Calculated properties

| formula | space group | method | remark | ratio of bulk modulus to shear modulus | longitudinal elastic wave velocity (v_l) [km/s] | S-wave velocity V_S [km/s] | average sound velocity [km/s] | θ_Debye [K] | κ_L,min [W m-1 K-1] |
|---|---|---|---|---|---|---|---|---|---|
| ordered Ti3In0.75Ga0.25 | P4/mmm, no. 123 | r2SCAN | metallic, and in good metals electrons carry most of the heat | 2.66 | 5.22 | 2.61 | 2.93 | 332 | 0.84 |
| ZrTa4Nb5 | P4/mmm, no. 123 | r2SCAN | metallic, and in good metals electrons carry most of the heat | 3.94 | 4.43 | 1.93 | 2.18 | 245 | 0.66 |